[r²SCAN] orthorhombic Au₂Cu₂In₃Sn [Pmm2]: longest Cu bond length in the first coordination shell = 3.063 Å
[PBEsol] orthorhombic Cu₅NiSn₂ [Amm2], at 2.5 GPa: longest Cu bond length in the first coordination shell = 2.891 Å, volume change = -1.733 %
[PBE] Co2Ni3CuAl6 [Cm], -1.5% uniaxial strain along [001]: longest Cu bond length in the first coordination shell = 2.942 Å, average transverse strain = 0.438 %
[PBEsol] orthorhombic Cu₂FeSiTe₄ [Fmm2], -0.8% biaxial strain in the (001) plane: longest Cu bond length in the first coordination shell = 2.526 Å, ε_⊥ (normal to the (001) plane) = 0.965 %
[PBEsol] orthorhombic CuInAsCl [I2₁2₁2₁], +2.4% biaxial strain in the (001) plane: longest Cu bond length in the first coordination shell = 2.452 Å, ε_⊥ (normal to the (001) plane) = -3.698 %
[PBE] orthorhombic CuHgSBr [Pmma]: longest Cu bond length in the first coordination shell = 2.789 Å
[PBE] orthorhombic Ag₃Cu₃Sn₂ [Amm2], -2% biaxial strain in the (010) plane: longest Cu bond length in the first coordination shell = 3.414 Å, ε_⊥ (normal to the (010) plane) = 3.054 %
[PBEsol] CuCrO2 [C2/m], at 20 GPa: longest Cu bond length in the first coordination shell = 1.804 Å, volume change = -11.37 %
[r2SCAN+D3(BJ)] monoclinic CuGaI₄ [P2/m], at 3 GPa: longest Cu bond length in the first coordination shell = 2.768 Å, volume change = -9.534 %
[PBEsol] Ni2CuSn [Ama2]: longest Cu bond length in the first coordination shell = 2.795 Å
[PBEsol] monoclinic NiCu₃ [C2/m], +0.75% biaxial strain in the (001) plane: longest Cu bond length in the first coordination shell = 2.527 Å, ε_⊥ (normal to the (001) plane) = -0.908 %
[PBEsol] Ag2CuSn [Pmm2]: longest Cu bond length in the first coordination shell = 2.951 Å
[PBEsol] orthorhombic RhCu₃ [Cmme], at 6 GPa: longest Cu bond length in the first coordination shell = 3.060 Å, volume change = -3.023 %
[PBE] monoclinic Ir₂PtCuAl₄ [Pm], -1% uniaxial strain along [100]: longest Cu bond length in the first coordination shell = 2.896 Å, average transverse strain = 0.375 %
[PBEsol] monoclinic CuInW₂O₈ [P2], -1% uniaxial strain along [001]: longest Cu bond length in the first coordination shell = 2.370 Å
[PBE] AgCuAl [Imm2], +3% uniaxial strain along [001]: longest Cu bond length in the first coordination shell = 3.291 Å, average transverse strain = -1.215 %
[PBE+D3(BJ)] monoclinic CuInCl₄ [P2/m], at 4 GPa: longest Cu bond length in the first coordination shell = 2.489 Å, volume change = -11.76 %
[PBEsol] monoclinic MnCuB₈ [C2/m], at 1.5 GPa: longest Cu bond length in the first coordination shell = 2.335 Å, volume change = -0.669 %
[r²SCAN] monoclinic PdCu₅Sn₂ [Pm], +0.5% uniaxial strain along [100]: longest Cu bond length in the first coordination shell = 2.961 Å, average transverse strain = -0.166 %
[PBE] orthorhombic AuCuSn₈ [C222]: longest Cu bond length in the first coordination shell = 2.824 Å
[PBE] monoclinic BaCuB₂O₅ [C2], +4.5% biaxial strain in the (001) plane: longest Cu bond length in the first coordination shell = 1.988 Å, ε_⊥ (normal to the (001) plane) = -5.279 %
[r²SCAN] monoclinic PtCu₃ [C2/m], -1.5% biaxial strain in the (100) plane: longest Cu bond length in the first coordination shell = 2.691 Å, ε_⊥ (normal to the (100) plane) = 1.280 %
[PBEsol] orthorhombic Ni₆AuCu₂Sn₃ [Immm], -2% biaxial strain in the (100) plane: longest Cu bond length in the first coordination shell = 2.867 Å, ε_⊥ (normal to the (100) plane) = 2.126 %
[PBE] orthorhombic CuGe₂N₃ [Cmc2₁], -0.8% biaxial strain in the (001) plane: longest Cu bond length in the first coordination shell = 2.163 Å, ε_⊥ (normal to the (001) plane) = 0.459 %